Formula, System, Method, Remark, Oxygen-17 quadrupolar coupling C_Q [MHz]
a-InGaZnO4, "O atom (bonded to 1 In, 2 Ga and 1 Zn; 2.93 Å from the defect) at an O vacancy holding two H (charge +2; as one H on metal and a hydroxyl; the missing O was bonded to 2 Ga and 1 Zn; nearest metals Ga at 1.8 Å, Ga at 1.9 Å, Zn at 2.5 Å, Zn at 3.9 Å and Ga at 3.9 Å)", HSE06 on r2SCAN geometries, such values missed their lab check; a learned potential made the glass, 3.17